DFT results

Within transition-state theory on rev-vdW-DF2//r2SCAN+rVV10, the reaction [C4H7O2]* + HfCl4 → Cl* + [C4H7O2]HfCl3 at a full inhibitor layer of butanoic acid (bound by nPrCOOH + OH* → C4H7O2* + H2O; 3.4 per nm²) on amorphous SiO$_{2}$ surface with an OH density of 4.1 nm⁻² (cell footprint 1.45 nm², gas pressure set to 10 Pa) (remark: not checked against measurements; one patch of a glass that a learned potential made; the separated products may be too high; the slab has a lower form; with estimated vibrations) is found to have an Arrhenius desorption energy E$_{des}$ of the gaseous product, T = 250 °C of 1.46 eV and a lg(k$_{des}$/s⁻¹) for gaseous product desorption, T = 250 °C of 6.0.